First-principles data

When antifluorite K2Te is calculated with GGA-PBEsol, the Poisson's ratio from the Hill-averaged bulk and shear moduli is 0.290, the isotropic aggregate VP is 3.032 km/s, the transverse elastic wave velocity in the polycrystal is 1.649 km/s and the Debye temperature from elastic constants is 154.8 K.